Simulation summary

Crystal  Space group  expt.  Method  Remark  Formation energy from the elements [eV atom⁻¹]
ordered Ga₀.₆Al₀.₄P₀.₄As₀.₆  R3m, no. 160  -  MS0  doubtful: it includes the strain energy of another functional's geometry  -0.53
CsSnGaF₆  P1, no. 1  -  SG4  -  -2.53
W2Cr3Si  Amm2  -  RPA@r²SCAN  -  0.02
InScB₂P₄  I4̄2m, no. 121  -  RPA@r²SCAN  -  -0.23
CuYGeS4  I-4  -  LDA  -  -0.98
Y₂Pd₂PBiO₂  P4mm, no. 99  -  PBEsol  -  -1.84
BaAu₂P₄  I4/mmm, no. 139  -  LAK  doubtful: it includes the strain energy of another functional's geometry  -0.36
LaYTl₂Te₃S  Pm, no. 6  -  PBEsol  -  -1.15
Tl₂MnSnSe₄  I4̄2m, no. 121  -  r2SCAN  -  -0.61
WMoTiC3  P-6  -  r²SCAN+rVV10  -  -0.17
PtCd  P4/nmm  -  HSE06  doubtful: it includes the strain energy of another functional's geometry  -0.22
PbFe₂I₆  C2/m, no. 12  PbFe2I6 (phase not stated): formation enthalpy -425.1 kJ/mol, or -0.4895 eV/atom  rVV10  -  -0.57
CaAgCu₄  F4̄3m, no. 216  -  PET-MAD-S 1.6 (machine-learned potential)  -  -0.11
ordered In₀.₄Al₀.₆Sb  R3m, no. 160  -  PET-OMAD-S (machine-learned potential)  -  -0.09
Pd₂InHf  P4/mmm, no. 123  -  MACE-MPA-0 (machine-learned potential)  -  -0.66
HfSe₂I₂  C2/m, no. 12  -  BEEF-vdW  -  -0.95